First-principles data

Q: What does ωB97M-V/SMD//B3LYP-D4 give for Si–C bond scission by water in the low-k SiOCH cluster model Si(OH)3–CH3 under aqueous conditions (6 further explicit waters, in pure water, dissociative path) (remark: this method missed its lab check)?
A: The ΔG‡ component at 25 °C from the electronic energy in vacuum is 136.5 kJ mol⁻¹, the continuum solvation contribution to the Gibbs energy of activation at 25 °C is 10.1 kJ mol⁻¹, the ZPE part of the Gibbs barrier (25 °C) is 0.5 kJ mol⁻¹, the thermal enthalpy contribution to ΔG‡ at 25 °C is -4.5 kJ mol⁻¹ and the entropy correction (-TΔS) to the Gibbs activation energy at 25 °C is 55.0 kJ mol⁻¹.